Calculated properties

We ran PBE on the (010) PdPtGeSi surface in P21/m, no. 11 (7.2 Å film) and found that its surface formation energy is 1.21 J m-2.

When a (001) slab of YNbO4 (yttrium orthoniobate) in P2/c, no. 13 (5.3 Å film) is calculated with HSE06@PBE, the valence band maximum below the vacuum level is 8.45 eV.

We ran PET-MAD-S 1.6 (machine-learned potential) on the (010) Pt3Sc2Si2 surface in Pbam, no. 55 (4.4 Å film) and found that its surface formation energy is 1.82 J m-2.

When a neutral Se-site vacancy (VSe) (site 2 of 3) in PtZrSe3Te in P3m1, no. 156 (24-atom cell) is calculated with r2SCAN+D3(BJ), the DOS within ~0.4 eV of E_F is 0.250 states/eV per atom.